crystal	symmetry	case	lab value	method	result
Nb5 Si3	#140	at a pressure of 12 GPa	Nb5 Si3 (I4/mcm) at ambient pressure: band gap = 0 eV (metallic, no gap)	DFT-HSE06	theoretical bandgap 0.00 eV
Mg4SiGeO8	F-43m	-1.5% biaxial strain in the (001) plane	-	DFT-r2SCAN	cell volume per atom 9.5 Å³ per atom
Cd3 S1 Te3 Zn1	#160	-	-	EV93	E<sub>onset</sub> (α = 10 μm⁻¹) 2.596 eV; R(589 nm) 24.65 %; refractive index at a wavelength of 589 nm 2.956; optical constant k at λ = 589 nm 0.207; refractive index at a wavelength of 193 nm 1.744; optical constant k at λ = 193 nm 2.172
Nb4 Sn3	#139	-	-	DFT-PBEsol	enthalpy of formation -0.18 eV atom⁻¹